First-principles data

Formula	Symmetry	System	Functional	Remark	Result
Y₂CuGe₆(011) slab	Amm2	top layer half a layer of Ge, then Y, Ge and Ge	DFT (r2SCAN)	-	work function 3.8 eV
YNiPb(001) slab	Pnma	top layer Y, then NiPb	DFT (r2SCAN)	-	outer atoms move out from slab middle (Y) -0.36 Å
CdGaON	Pca2₁	nitrogen vacancy defect (Vac_{N})	hybrid DFT (HSE06)	-	transition level above valence band (+3/+1) 0.71 eV; transition level below conduction band (+3/+1) 0.94 eV
SrNi2F6	P-31m	(10-11) surface, ending in F over F and Ni, from the bulk band edges	hybrid DFT (HSE06)	-	electron affinity 1.9 eV
Li2In2SiSe6	Cc	Sm on In's site, site 4a at 0.34 0.07 0.01	r2SCAN+rVV10 with HSE06 band edges	4f levels left out	transition level above valence band (+1/0) 0.25 eV; transition level below conduction band (+1/0) 2.20 eV
SrAs₂O₆(10-10) slab	P-31m	top layer 2 O, then As	DFT (r2SCAN)	-	calculated gap at face 3.91 eV
Cu₄O₃(112) slab	I4₁/amd	top layer half a layer of Cu₂O₂, then Cu₂O, from the bulk band edges	DFT (r2SCAN)	-	electron affinity 4.7 eV
Pt₃In₀.₅Zr₀.₅	Pm-3m	random alloy	DFT (r2SCAN)	-	mean nearest neighbour distances (Pt–In) 2.85 Å; mean nearest neighbour distances (Pt–Zr) 2.83 Å
CsNbOBr₄	C2	-	r2SCAN+rVV10	-	calculated least direct gap 2.18 eV
YMgCu₄(110) slab	F-43m	top layer half a layer of Cu, then YMgCu₂	DFT (r2SCAN)	-	tensile surface stress averaged over directions 1.0 N/m
Ba₃Ru₂O₇(101) slab	I4/mmm	top layer half a layer of Ba, then O, Ba and O	DFT (r2SCAN)	-	work function 2.4 eV
hexagonal boron nitride	-	interstitial titanium atom (Tiᵢ)	r2SCAN+rVV10 with HSE06 band edges	-	emission width at 300 K (hole capture at charge 0) 0.54 eV
BaNbO₃(10-11) slab	P6₃/mmc	top layer BaO₃, then BaO, from the bulk band edges	hybrid DFT (HSE06)	-	ionization potential 2.9 eV
TlS₂O₆F₂	P-3	-	r2SCAN+rVV10	-	shortest contact between layers 3.03 Å
calcite-type scandium borate	-	native scandium interstitial (Scᵢ)	hybrid DFT (HSE06)	-	transition level above valence band (+3/+2) 4.44 eV; transition level below conduction band (+3/+2) 1.85 eV
α-germanium(IV) nitride	-	germanium vacancy defect (Vac_{Ge}), Wyck. 6c, x/a = 0.09, y/b = 0.83, z/c = 0.3	r2SCAN with HSE06 band edges	further charges may be stable	transition level above valence band (+2/0) 0.95 eV; transition level below conduction band (+2/0) 2.84 eV; transition level above valence band (0/-1) 2.65 eV; transition level below conduction band (0/-1) 1.15 eV; transition level above valence band (-1/-2) 2.80 eV; transition level below conduction band (-1/-2) 1.00 eV
Ca3AlP3	Pnma	Ca vacancy, site 4c at 0.35 0.25 0.0, in the growth that favours it most	r2SCAN with HSE06 band edges	-	formation energy with Fermi level at valence band top (charge -1) 3.09 eV; formation energy with Fermi level at valence band top (charge -2) 3.59 eV
SrNiF₆	R-3m	substitutional sodium impurity at the strontium site (Na_{Sr})	r2SCAN with HSE06 band edges	further charges may be stable	emission width at 300 K (electron capture at charge 0) 0.53 eV
Bi2Ge3O9	P63/m	Cl on O's site	hybrid DFT (HSE06)	-	transition level above valence band (+1/-1) 3.42 eV; transition level below conduction band (+1/-1) 1.11 eV
GaAl₂P₃	Cc	gallium vacancy defect (Vac_{Ga})	r2SCAN with HSE06 band edges	further charges may be stable	transition level above valence band (-2/-3) 1.77 eV; transition level below conduction band (-2/-3) 0.52 eV
tetragonal Rb₂KScF₆(001) slab	-	top layer F, then 2 Rb, from the bulk band edges	hybrid DFT (HSE06)	-	ionization potential 8.5 eV
BaIr2P2	I4/mmm	(103) surface, ending in Ir over P	DFT (r2SCAN)	-	surface energy 0.8 J/m²
BaP₃	C2/m	substitutional selenium impurity at the phosphorus site (Se_{P}), Wyckoff position 8j (0.08, 0.27, 0.71)	r2SCAN+rVV10 with HSE06 band edges	-	zero phonon line (hole capture at charge 0) 0.93 eV; relaxation energy (hole capture at charge 0) 0.46 eV; mean phonon energy (hole capture at charge 0) 19 meV; lower bound on the Huang Rhys factor (hole capture at charge 0) 24.5; classical barrier to nonradiative capture (hole capture at charge 0) 0.12 eV; emission peak if radiative (hole capture at charge 0) 0.47 eV
titanium tritelluride (TiTe₃)	P2₁/m	-	r2SCAN+rVV10	-	exfoliation energy 25.3 meV/Å²; exfoliation energy 70 meV/atom; layer states at Fermi level 0.37 per eV per atom; layer work function 4.89 eV; layer thickness between outermost nuclei 6.56 Å